Computed values

Crystal  Case  Method  Remark  Result
SiH2(NHtBu)2 adsorbed on Si(111), with one CH3 on each top Si atom  coverage 0.65 per nm², intact  r2SCAN+rVV10  not checked against measurements  E_slab+ads − E_slab − E_ads,free -0.50 eV
HNEtMe adsorbed on β-Si3N4(0001) with 6.0 NH2 and 6.0 NH per nm²  coverage 0.67 per nm², intact  rev-vdW-DF2//r2SCAN+rVV10  not checked against measurements  E_slab+ads − E_slab − E_ads,free -0.40 eV
adsorbed HCl on clean InP(110)  molecularly adsorbed at 0.68 per nm²  HSE06-D3//r2SCAN+rVV10  the same calculation in r2SCAN+rVV10 missed its lab check; at best metastable, as a reacted form is lower in r2SCAN+rVV10  E_slab+ads − E_slab − E_ads,free -0.38 eV
atomic N adsorbed on hydroxylated α-Al2O3(0001), with 15.3 bridging OH per nm²  coverage of 0.73 nm⁻²  HSE06-D3//r2SCAN+rVV10  not checked against measurements; at best metastable, as a reacted form is lower in r2SCAN+rVV10  E_slab+ads − E_slab − E_ads,free -0.09 eV; E_ads (vs. ½ N2) 4.82 eV